K2SiP2 [Ibam], Al substituting for Si, 1 in 6 by SCAN+rVV10 -> calculated max. energy gap near E_F 1.568 eV, calculated energy separation between the highest filled and lowest empty states 0.000 eV